When a neutral Th monovacancy (VTh) in ThTa2O7 (P-1) (supercell size: 40 atoms, reference: pure elements) is calculated with r2SCAN+D3(BJ)-ATM (remark: doubtful: it includes the strain energy of another functional's geometry), the formation enthalpy is 18.33 eV.
When CrRh3 (Pm-3m) is calculated with LDA (VWN), the net magnetization is 0.28 μB/atom.